{"formula": "monoclinic HfO2", "sg": "P21/c", "case": "Os on Hf's site, net spin 2 μB at charge +2 and 3 μB at charge +1", "xc": "DFT-HSE06", "ΔQ (+2/+1) [amu^½ Å]": 4.68, "maximum atomic displacement between charge states +2 and +1 [angstrom]": 0.46}
{"formula": "Si", "case": "As–vacancy pair (E center) (Vac_Si–As_Si), spin state with total moment 0 μB for defect charge +1 and 1 μB for defect charge 0", "xc": "DFT-HSE06", "ΔQ (+1/0) [amu^½ Å]": 1.73, "maximum atomic displacement between charge states +1 and 0 [angstrom]": 0.23}